DFT results

[GGA-PBEsol] ordered MgS₀.₂Te₀.₈ (space group No. 119), (100)-oriented surface, 9.0 Å film (remark: doubtful: the cells may differ in a second way, such as a distortion that only some of them made, so their differences needn't come from the stated change): CBM depth below vacuum = 3.42 eV
[PET-OMat-S (machine-learned potential)] Al₂Co₂RhIrMn₂ (space group No. 115), neutral Co antisite on the Al site, 32-atom cell, from the pure elements: formation energy E_f = 2.37 eV
[HSE] VAgK₂S₄ (space group No. 70), (010)-oriented surface, 12.8 Å film: IP = 5.37 eV
[PET-MAD-S 1.6+D3(BJ) (machine-learned potential)] In₂SrN₂ (space group No. 194): volume = 17.4 Å3/atom
[HSE] CsBC₂F₈ (space group No. 11), (010)-oriented surface, 3.8 Å film: CBM depth below vacuum = 1.16 eV
[HSE] Hf3Zr3Nb2N8 (space group C2/m): N(E) within ~0.4 eV of E_F = 0.264 states/eV per atom
[rev-vdW-DF2] ordered GeS₀.₅Se₀.₅ (space group No. 26): electron effective mass = 0.24 m_0
[vdW-DF-C09] TlYMg (space group No. 189): calculated bandgap energy = 0.00 eV